Simulation summary

interstitial H near the interface of nitrided SiO2 on 4H-SiC(11-20), 3.8 Å from interface 2 in a-SiO$_2$, bonded to 1 N for q = +1 and to 1 Si for q = -1; HSE06 (remark: one site in one model; a metastable level; this method missed its lab check); 0/-1 CTL referenced to the 4H-SiC VBM: 1.18 eV; thermodynamic charge-transition level ε(0/-1) below the conduction-band minimum of 4H-SiC: 1.96 eV; Fermi level above the amorphous SiO$_2$ VBM at which charge states 0 and -1 have equal formation energy: 3.75 eV; CTL (0/-1) depth below the a-SiO$_2$ CBM: 3.72 eV